Simulation summary

PW91 run on TiNiSb [No. 216] finished: near-Fermi-level density of states (DOS, window half-width ≈ 0.2 eV) = 1.121 states/eV per atom, average Fermi velocity = 2.383 10⁵ m/s
GFN1-xTB (tight binding) run on B₃NP₂ [No. 156], [112̄0] axis strained by +1.5%, remaining dimensions unchanged finished: strain-induced change in total energy = 2.670 meV per atom, uniaxial tensile stress (negative in compression) = 5.586 GPa
DFT (PBE) run on Sc₂LuYO₆ [No. 187] finished: calculated band gap Eg = 3.17 eV
PET-OMAD-S (machine-learned potential) run on Zn5S4Se [R3m], -1.5% uniaxial strain along [11-20] finished: cell volume per atom = 19.7 Å3/atom
DFT (PBE) run on Ag₃Pd [No. 65] finished: ρ = 10.45 g cm⁻³, average distance from each atom to its closest neighbor = 2.880 angstrom, lattice parameter a = 5.795 angstrom, cell length b = 8.051 angstrom, length of lattice vector c = 2.929 angstrom, mean distance between the palladium site and the 12 closest atoms = 2.891 angstrom
PET-MAD-S 1.6 (machine-learned potential) run on AlCuAs₂P₂ [No. 5], ε_biax = -1.5% in the (001) plane finished: cell volume per atom = 18.8 Å3/atom
DFT (PBE) run on GeSi2O6 [C222], at 6 GPa (remark: doubtful) finished: hole effective mass mh* harmonically averaged over directions = 2.587 m_e
DFT (PBE) run on Zn2GaAl3O8 [Cm], +1.5% biaxial strain in the (001) plane finished: lattice parameter a = 17.61 angstrom, cell length b = 3.165 angstrom, length of lattice vector c = 5.323 angstrom, ρ = 4.614 g cm⁻³, average distance from each atom to its closest neighbor = 1.924 angstrom, shortest bond length from Al to its first coordination sphere = 1.756 angstrom
PBE+D3(BJ) run on WNbSSe3 [P3m1], on the lattice of WTiSSe3 finished: average distance from each atom to its closest neighbor = 2.520 angstrom, mean distance between the niobium site and the 6 closest atoms = 2.521 angstrom
DFT (PBEsol) run on Cd₂Hf [No. 194], ε_biax = -2% in the (0001) plane finished: lattice parameter a = 5.482 angstrom, length of lattice vector c = 9.057 angstrom, ρ = 11.36 g cm⁻³, average distance from each atom to its closest neighbor = 2.867 angstrom, shortest bond length from Cd to its first coordination sphere = 2.661 angstrom, maximum first-shell Cd–neighbour separation r_max = 3.238 angstrom
PBE+D3(BJ) run on ordered LiGaS₀.₂₅Se₁.₇₅ [No. 156] finished: cell volume per atom = 22.8 Å3/atom
DFT (PBEsol) run on CuAu-type BiLi (remark: without LO-TO splitting) finished: maximum zone-center phonon frequency (no LO-TO splitting) = 270 cm⁻¹